Simulation summary

| formula | case | method | remark | result |
|---|---|---|---|---|
| diamond (carbon) | vacancy-O pair (VC–OC), charge +1, spin 1/2, about Cs symmetry, nucleus: C with 4 C at 1.54 to 1.57 Å, 4.39 Å from the atom with the most spin, mean of 2 alike | HSE06 | may be spin-contaminated | A_iso(¹³C) -19.6 MHz; anisotropic ¹³C HFC A_aniso (A∥ = A_iso + 2A_aniso) -3.35 MHz; net spin within the atom's Voronoi cell -0.027 electrons; l = 0 projected spin population in the atom's PAW sphere -0.003 electrons; site-projected net spin of p character (PAW sphere) -0.018 electrons |
| 4H-silicon carbide | substitutional Rh on the Si site (RhSi), 4H polytype, charge -2, spin 3/2, on the hexagonal site of Si, about C3v symmetry, nucleus: C with 4 Si at 1.87 to 1.91 Å, 4.79 Å from the atom with the most spin, mean of 3 alike | r²SCAN on HSE06 geometries | in a test radical the isotropic part was over 25% off the all-electron value | A_iso(¹³C) 3.87 MHz; anisotropic ¹³C HFC A_aniso (A∥ = A_iso + 2A_aniso) 0.47 MHz |